Pd4InSb3 (space group Imm2) was studied in DFT-PBEsol, where its lowest ω_opt(Γ) (< 0 if imaginary) equals 66.83 cm-1. Al5Ga (space group P-6m2) was studied in PET-OMAD-S (machine-learned potential), where its average volume per atom equals 16.4 Å³ per atom. Within hybrid DFT (HSE06), the (100) surface of AgSbS (space group Pnma) (6.2 Å film) is found to have a specific surface energy of 0.20 J m-2. Within DFT-PBEsol, a (101) slab of NiPd4 (space group I4/mmm) (film thickness 8.1 Å) is found to have a degree of spin polarisation around E_F of -47.27 %. A (101) slab of AlAgSe2 (space group P42/m) (film thickness 8.6 Å) was studied in HSEsol, where its calculated bandgap energy equals 3.33 eV. In experiments on bulk AlAgSe2 (chalcopyrite, I-42d), the band gap is 2.55 eV. AlB2P2As (space group I-4m2) was studied in SCAN, where its calculated direct gap E_g,dir equals 1.007 eV. A two-dimensional crystal of GeSeTe (space group Pmm2) (N = 5 layers) was studied in vdW-DF3-opt2 (remark: doubtful), where its work function equals 4.78 eV. Within DFT (r2SCAN), the neutral As vacancy in ordered In0.25Al0.75As0.5Sb0.5 (space group P-4m2) (32-atom cell, chemical potentials of the pure elements) is found to have a formation energy of 3.53 eV. ordered Zr0.5Ti2.5Co2Si3 (space group Amm2) was studied in BEEF-vdW (remark: doubtful: it includes the strain energy of another functional's geometry), where its mixing energy relative to Zr3Co2Si3 and Ti3Co2Si3 in the Cmcm structure equals 4.724 meV atom⁻¹. Within r2SCAN+SOC, a Pb-for-Mo substitution in A15 AlMo3 (space group Pm-3n) (substituted fraction x = 1/24) (remark: doubtful: it includes the strain energy of another functional's geometry) is found to have a substitution energy of 3.85 eV. Within hybrid DFT (HSE06), a Bi-for-Pt substitution in tetragonal Pt2Si (substituted fraction x = 1/32) is found to have an electronic density of states near the Fermi level (within about 0.4 eV) of 0.237 states/eV per atom. Within DFT-PBEsol, LaPdSn (space group P-62m) is found to have a heat of formation of -0.97 eV/atom. Within HISS+SOC, a (110) film of TaAu2Cu (about 8 Å thick) is found to have an electronic density of states near the Fermi level (within about 0.2 eV) of 0.478 states/eV per atom. Within hybrid DFT (HSE06), Cd3ZnCsPAs2 (space group Fmmm) is found to have a calculated bandgap energy of 0.90 eV. Within hybrid DFT (HSE06), a (10-10) surface slab of PdCo (≈9-Å-thick layer, film plane {211} in the underlying cubic frame, outermost Pd exchanged for Ir) (remark: doubtful) is found to have a work function of 4.79 eV. Within DFT-PBEsol, HfBi2FeO6 (space group P21/c) (remark: without LO-TO splitting) is found to have a highest Γ-point phonon frequency of 631 cm-1. Within WC, NbTaZnN4 (space group Imma) (remark: doubtful: the cell and its end members may not have kept one structure) is found to have a mixing energy relative to ZnTa2N4 and ZnNb2N4 in the Fd-3m structure of 0.879 meV atom⁻¹. A Te-for-P substitution in Ni4TiP2 (space group P42/mnm) (substituted fraction x = 1/8) was studied in DFT (r2SCAN), where its cell parameter a equals 6.849 Å, its c-axis length equals 3.565 Å, its average nearest-neighbor distance at the 6-coordinate dopant site equals 2.424 Å and its change in average atomic volume equals 3.710 %. Within hybrid DFT (HSE06), the neutral Y vacancy (next to 3 In, 3 Sn and 2 Y) in Sn3In3Y10 (space group P-62m) (32-atom cell, chemical potentials of the pure elements) (remark: doubtful: it includes the strain energy of another functional's geometry) is found to have a formation energy of 3.13 eV. Within DFT-PBEsol, a P-for-Ge substitution (next to 1 Ge, 1 Si and 2 Sn) in ordered Sn0.3Ge0.3Si0.4 (space group Cm) (substituted fraction x = 1/9) is found to have an electronic density of states near the Fermi level (within about 0.4 eV) of 0.222 states/eV per atom. Within optPBE-vdW, a (110) slab of AlZn3Zr4 (space group P4/mmm) (film thickness 8.6 Å) (remark: doubtful: it includes the strain energy of another functional's geometry) is found to have a specific surface energy of 1.64 J m-2. A (010) slab of Hg5BeTe6 (space group Cm) (film thickness 20.2 Å) was studied in DFT-PBEsol, where its specific surface energy equals 0.16 J m-2. Within r2SCAN+rVV10, a Se-for-Te substitution (site 1 of 6) in Mo3TiS2Te6 (space group P3m1) (substituted fraction x = 1/24) is found to have an electronic density of states near the Fermi level (within about 0.4 eV) of 0.247 states/eV per atom. Within DFT-PBEsol, a (010) slab of Hg3SnSe4 (space group Pmn21) (film thickness 15.0 Å) is found to have an E_vac − E_CBM of 4.00 eV.